Calculated properties

Within r2SCAN+rVV10, the Ba₄Sr₂C₉(131̄) surface (C2/m, #12) is found to have a valence band maximum below the vacuum level of 2.50 eV.